Computed values

According to DFT (LDA), Fe₃Co₂Ni [P4/mmm] has a compression modulus of 241 GPa.
At the DFT-PBEsol level, Fe₃CoPdNi [Cm] (+2.4% uniaxial strain parallel to [001]) shows a distance from Ni to its farthest first-shell neighbor of 2.706 Å and a mean ε_trans of -0.825 %.
At the DFT-r2SCAN level, In₄N₃P [P4̄3m] shows a volume per atom of 17.8 Å^3/atom.
At the SevenNet-l3i5+D3(BJ) (machine-learned potential) level, a free-standing 2D crystal of Ga₂TeSe (uniaxially strained in-plane by +2%, normal to a shortest lattice vector, remaining dimensions unchanged) (remark: without LO-TO splitting) shows a highest Γ-point phonon frequency of 261 cm-1.
At the PET-OMat-S (machine-learned potential) level, a free-standing 2D crystal of InSe (remark: without LO-TO splitting) shows a highest Γ-point phonon frequency of 216 cm-1.
According to PET-OMat-S (machine-learned potential), LaLuAl₂O₆ [I4̄2m] (+2.4% (100) biaxial strain) has a volume per atom of 10.9 Å^3/atom.
According to PET-OMAD-S (machine-learned potential), HgCdSTe [R3m] (+1.5% biaxial strain in the (10-10) plane) has a strain-induced change in total energy of 2.657 meV/atom and an average in-plane normal stress (+ tensile, − compressive) of 0.969 GPa.
At the DFT-PBEsol level, SrInGe [Pnma] shows a volume per atom of 26.2 Å^3/atom.
At the DFT-PBEsol level, GeSiO₄ [Cmmm] (-2.4% uniaxial strain parallel to [100]) (remark: without LO-TO splitting) shows a highest Γ-point phonon frequency of 900 cm-1.
At the WC level, BaVSe₃ [P6₃/mmc] (alternating spin-up and spin-down (0001) planes) shows a near-Fermi-level density of states (DOS, window half-width ≈ 0.2 eV) of 0.940 states/eV per atom and a maximum atom-resolved spin moment of 0.999 Bohr magnetons.
According to DFT-PBEsol, SrEuTi₂O₆ [Fm3̄m] (under an applied pressure of 3 GPa) has a total magnetic moment per atom of 0.68 μB per atom.
At the DFT-r2SCAN level, Fe₂PtNi [Pmm2] (remark: doubtful: it includes the strain energy of another functional's geometry) shows a ΔHf of -0.22 eV/atom.
At the PET-OMat-S (machine-learned potential) level, Ti3Co3GeSi2 [P-6] shows a shear modulus (VRH average) of 88.97 GPa, a VRH Young's modulus of 227.9 GPa, a second-order elastic constant C11 of 276.9 GPa, a second-order elastic constant C12 of 106.8 GPa, a second-order elastic constant C13 of 133.8 GPa and a second-order elastic constant C33 of 258.8 GPa.
At the DFT-r2SCAN level, Ni2PdSn [Fm-3m] shows a ΔHf of -0.20 eV/atom.
According to rev-vdW-DF2, LiInO2 [P4/mmm] (at 10 GPa) has a near-Fermi-level density of states (DOS, window half-width ≈ 0.2 eV) of 0.068 states/eV per atom.
At the DFT-PBEsol level, CsMnAs [P4/nmm] shows a total magnetic moment per atom of 0.00 μB per atom.